| formula | symmetry | case | theory | computed E_gap [eV] |
|---|---|---|---|---|
| Ca4BiSe2Cl | I4/mmm | - | rSCAN | 1.48 |
| NbNi | Pmma | +2.4% [001] uniaxial strain | TM | 0.00 |
| ZnRhTe | F-43m | +2.4% equibiaxial strain in (110) | vdW-DF2 | 0.00 |
| AlSe2 | P1 | cell parameters taken from GaSe2 | DD-r2SCANH | 2.26 |
| MgZrPd2 | I-4m2 | - | r2SCAN-L | 0.00 |
| CoAlSi | Pnma | - | optPBE-vdW | 0.00 |
| HfS2Br2 | C2/m | - | r2SCAN+D3(BJ) | 1.92 |
| OsGe | P213 | - | HSE06 | 0.96 |